DFT results

With r2SCAN+U+rVV10, we obtain for monoclinic VKCs<sub>2</sub>I<sub>6</sub> (C2/m) an E<sub>hull</sub> of 41 meV/atom, a crystallographic density D<sub>x</sub> of 4.24 g/cm³ and a formation energy per atom including spin-orbit coupling of -1.261 eV per atom. With DFT (r2SCAN), we obtain for tetragonal Am<sub>2</sub>CoBaS<sub>5</sub> (I4/mcm) an absolute value of eQV_zz/h at the cobalt nucleus of 85.0 MHz and a position of the highest-frequency peak in the cobalt NQR spectrum of 18.2 MHz. Calculations on hexagonal GaPtNi<sub>6</sub> (P-6m2) with DFT (r2SCAN) yield a μ<sub>0M</sub> of 0.47 T and a spin polarization at E<sub>F</sub> of -64 %. Calculations on monoclinic IrCoTi<sub>2</sub>As<sub>2</sub> (Pm) with hybrid DFT (HSE06) yield a calculated band gap E<sub>g</sub> of 1.39 eV. Calculations on monoclinic Al<sub>2</sub>Zn<sub>2</sub>S<sub>5</sub> (P2<sub>1</sub>) with DFT (r2SCAN) yield a shear modulus of 29.9 GPa, a Young's modulus of elasticity of 74.0 GPa, a Poisson ratio of 0.24, a crystallographic density D<sub>x</sub> of 3.06 g/cm³, a bulk modulus under hydrostatic loading of 47.0 GPa and a universal elastic anisotropy (A<sub>U</sub>) of 0.23. Calculations on MnSnO4 (I41md) with r2SCAN+U yield a shear modulus of 102 GPa, a Young's modulus of elasticity of 265 GPa, a Poisson ratio of 0.30, a crystallographic density D<sub>x</sub> of 6.15 g/cm³, a bulk modulus under hydrostatic loading of 215 GPa and a universal elastic anisotropy (A<sub>U</sub>) of 2.7. Calculations on rhombohedral Lu<sub>2</sub>SrK<sub>7</sub>B<sub>15</sub>O<sub>30</sub> (R32) with DFT (r2SCAN) yield a B/G of 2.74, a longitudinal wave velocity of 5.12 km s⁻¹, a shear-wave speed c<sub>s</sub> of 2.54 km s⁻¹, a Debye velocity of 2.85 km s⁻¹, a Debye temperature (Θ<sub>D</sub>) of 355 K and a minimum lattice thermal conductivity κ<sub>min</sub> of 0.99 W/(m K). Calculations on monoclinic Bi<sub>2</sub>Ga<sub>2</sub>Au<sub>3</sub> (C2/m) with DFT (r2SCAN) yield a colour parameter L* of 84, a CIELAB a* (+ red, − green) of 1, a b* of 1 and a CIELAB chroma C* of 2. Calculations on orthorhombic NiZrHf (Fmmm) with DFT (r2SCAN) yield a DOS(E<sub>F</sub>) of 0.76 per eV per atom. With r2SCAN+rVV10, we obtain for orthorhombic CCl<sub>3</sub>F (Pbca) a mean C Bader volume of 4.9 Å³, a mean Cl Bader volume of 28.9 Å³ and a mean F Bader volume of 14.6 Å³. With DFT (r2SCAN), we obtain for AgPdF4 (C2/c) a magnetization M of 0.00 μB per atom. With DFT (r2SCAN), we obtain for the 99Ru Mössbauer resonance in tetragonal RuCoCaSi<sub>2</sub> (I-4m2) a ruthenium isomer shift referenced to metallic ruthenium of -0.20 mm/s, a quadrupole coupling eQV_zz at the Ru site of 0.30 mm/s, an electric field gradient V<sub>zz</sub> at Ru of 3.90 ×10²¹ V/m² and a ruthenium electric field gradient (EFG) asymmetry parameter of 0.00.